DFT results

Compound; Symmetry; Theory; Result
orthorhombic SrCuScTe3; Cmcm, orthorhombic; r2SCAN+rVV10; formation energy -1.31 eV per atom
monoclinic Pb2Bi2U2O11; Pm, monoclinic; r²SCAN; volume 15.4 Å³ per atom
neutral SV center in 3C-SiC (cap C, side Ge, back Ge) under (−2, +2, +2)% strain; -; PBE spin-spin tensor; "zero-field splitting D 1723 MHz; rhombic splitting E 42.1 MHz"
hexagonal CsPb2Cl9; P6_3/mmc, hexagonal; r2SCAN+rVV10; volume 35.4 Å³ per atom